Calculated properties

Calculations on (cyclopentadienyl)tris(dimethylamido)hafnium adsorbed on a full inhibitor layer of butanoic acid (bound by nPrCOOH → C4H7O* + O* + ½ H2; 4.0 per nm²) on W(110) (clean surface) (1.48 nm² surface unit cell, gas-phase pressure of 10 Pa) with transition-state theory on rev-vdW-DF2//r2SCAN+rVV10 (remark: not checked against measurements; with estimated vibrations) yield a log10(θ) at adsorption-desorption equilibrium for the intact molecule, 250 °C, reactions ignored of -7.7.

Calculations on (ethylcyclopentadienyl)(pyrrolyl)ruthenium adsorbed on a full inhibitor layer of bis(dimethylamino)dimethylsilane (bound by SiMe2(NMe2)2 + H* → SiC4H12N* + C2H7N; 2.1 per nm²) on amorphous SiO2 with 4.1 OH/nm² (1.45 nm² surface unit cell, gas-phase pressure of 10 Pa) with transition-state theory on ωB97M-V//r2SCAN+rVV10 (remark: not checked against measurements; one patch of a glass that a learned potential made; the slab has a lower form; with estimated vibrations) yield a log10(θ) at adsorption-desorption equilibrium for the intact molecule, 250 °C, reactions ignored of -7.0.

With transition-state theory on ωB97M-V//r2SCAN+rVV10, we obtain for benzoic acid adsorbed on amorphous Al2O3 with 7.2 OH/nm² (1.11 nm² surface unit cell, gas-phase pressure of 10 Pa) (remark: not checked against measurements; includes a surface proton's move; one patch of a glass that a learned potential made; the slab has a lower form) a log10(θ) at adsorption-desorption equilibrium for the intact molecule, 250 °C, reactions ignored of -0.2.

Calculations on aniline adsorbed on monoclinic HfO2(-111) hydroxylated to 2.3 OH/nm² at terminal sites and 2.3 OH/nm² at bridging sites (1.31 nm² surface unit cell, gas-phase pressure of 10 Pa) with transition-state theory on r2SCAN+rVV10 (remark: not checked against measurements) yield a log10(θ) at adsorption-desorption equilibrium for the intact molecule, 250 °C, reactions ignored of 0.0.